DFT results

[r²SCAN+rVV10//rev-vdW-DF2] NiSi(001) surface (Pnma, #62), outer planes as cut: Si/Ni/Ni/Si at depths of 0.0/0.6/1.3/1.9 Å, axes: 5.2 × 3.4 × 5.6 Å (remark: not checked against measurements): work function φ = 4.64 eV [expt.: NiSi (Pnma): work function = 4.82 eV]
[DFT (r2SCAN)] RuAl (Pm-3m), Pt on Al's site at the top of the slip by [001] on (110) (remark: this method probably overstates the magnetism): magnetic moment of the platinum atom on the lattice site closest to the fault = 0.01 μB, local magnetic moment on Pt in the bulk-like region away from the fault = 0.00 μB
[r²SCAN with a full core hole] amorphous InGaZnO4, O atom (of a hydroxyl; neighbours Ga at 1.95 Å (which has 4 O), In at 2.31 Å (5 O), In at 2.37 Å (5 O); H at 0.983 Å; 0.98 Å from the defect) at interstitial H (charge +1; as a hydroxyl; nearest metals Ga at 2.4 Å, Ga at 2.6 Å, In at 2.7 Å, In at 2.8 Å and In at 2.8 Å), 1 eV smearing, energy calibration from the experimental ZnO peak position (remark: not checked against measurements; a learned potential made the glass): oxygen K-edge photoabsorption cross section at peak 1 of 2 = 1.36 Mb, O K-edge absorption cross section at the 2nd of 2 peaks = 0.38 Mb
[r²SCAN+rVV10] polar orthorhombic (Pca21) HfO2 with Mg on 3.12% of the cation sites and compensating vacancies on 1.56% of the O sites, epitaxially strained to the (111) plane of the polar phase at +1% biaxial strain, in its own lowest-energy orientation, single Hf31MgO63 SQS: average AIM (Bader) charge of Mg = 1.77 e, average AIM (Bader) charge of Hf = 2.73 e, average AIM (Bader) charge of O = -1.37 e